Calculated properties

monoclinic Sc-Fe-Ga compound Sc<sub>4</sub>Fe<sub>2</sub>Ga<sub>5</sub> [P2/m] by r2SCAN => maximum spin moment within an atomic sphere 2.24 μ_B
cubic Sr-Ca-Ag-Ga compound SrCaAgGa [F-43m] by r2SCAN => avg. Bader charge (Sr) 1.28 e, avg. Bader charge (Ca) 1.33 e, avg. Bader charge (Ag) -1.20 e, avg. Bader charge (Ga) -1.41 e
monoclinic Sc-Au-In compound Sc<sub>4</sub>Au<sub>2</sub>In<sub>5</sub> [P2/m] by r2SCAN => reflectance at a wavelength of 450 nm 48 %, reflectance at a wavelength of 550 nm 52 %, reflectance at a wavelength of 633 nm 56 %, reflectance at a wavelength of 650 nm 56 %
orthorhombic barium vanadium fluoride BaVF<sub>5</sub> [P2<sub>1</sub>2<sub>1</sub>2<sub>1</sub>] by r²SCAN+U => second-order elastic constant C<sub>11</sub> 40.5 GPa, second-order elastic constant C<sub>12</sub> 33.4 GPa, second-order elastic constant C<sub>13</sub> 24.3 GPa, second-order elastic constant C<sub>22</sub> 72.8 GPa, second-order elastic constant C<sub>23</sub> 27.2 GPa, second-order elastic constant C<sub>33</sub> 108 GPa